{"compound": "Mo self-diffusion along the Σ3 (110) twist grain boundary in bcc Mo", "method": "r2SCAN", "remark": "this method missed its lab check", "v_Mo migration energy, [1-12] direction [eV]": 1.16, "v_Mo migration energy, [1-1-1] direction [eV]": 0.96, "migration energy of the Mo self-interstitial atom (SIA) in the [1-12] direction [eV]": 0.23, "migration energy of the Mo self-interstitial atom (SIA) in the [1-1-1] direction [eV]": 0.21}
{"compound": "Mo self-diffusion along the coincidence interface of Mo(110) with Ta-terminated WC-type TaN(0001)", "system": "15:14 heterointerface supercell, azimuthal angle 0.4°, misfit strain of 1.4% and -0.7% accommodated in TaN", "method": "r2SCAN", "remark": "this method missed its lab check; an idealized interface", "v_Mo migration energy, [-111] direction [eV]": 1.37, "v_Mo migration energy, [1-12] direction [eV]": 1.13}